Calculated properties

Compound; System; Functional; Remark; Result
one Na atom adsorbed on a freestanding 1H-MoS2 monolayer bearing one upper-surface V_S, at 2% biaxial tension; -; r²SCAN+rVV10; this method missed its lab check; "binding energy (at its deepest site, against the free atom, positive if bound) 2.65 eV; energy relative to the free atom (at the transition state for passing through) 3.63 eV; energy relative to bulk Na (at its deepest site) -1.52 eV; energy relative to bulk Na (at the transition state for passing through) 4.76 eV; energy relative to an adatom on the pristine sheet (at its deepest site) -0.83 eV; energy relative to an adatom on the pristine sheet (at the transition state for passing through) 5.46 eV"
gas-phase reaction [InI]2 → 2 InI; -; a collision-limit estimate on PBE0-D3(BJ); not checked against measurements; "log10 of an upper bound on the high-pressure rate constant in s⁻¹ (200 °C) 7.0; log10 of an upper bound on the high-pressure rate constant in s⁻¹ (300 °C) 8.7; log10 of an upper bound on the high-pressure rate constant in s⁻¹ (400 °C) 9.9"
amorphous InGaZnO4 of low density (5.53 g/cm³); "O atom (bonded to 2 In and 1 Ga; 3.48 Å from the defect) at interstitial H (charge -1; as H on metal; nearest metals In at 1.8 Å, In at 2.0 Å, In at 3.3 Å, Zn at 3.4 Å and Ga at 3.4 Å)"; DFT-r2SCAN; "such values missed their lab check; a learned potential made the glass; usually not the lowest form at this charge"; "quadrupole coupling C_Q of ¹⁷O 4.95 MHz; field-gradient asymmetry η 0.36"
monoclinic (P21/c) Hf0.5Zr0.5O2 with Co on 3.12% of the cation sites and compensating vacancies on 1.56% of the O sites; stress-free, one quasi-random Zr16Hf15CoO63 cell; DFT-HSE06; not checked against measurements; mean optical permittivity 4.36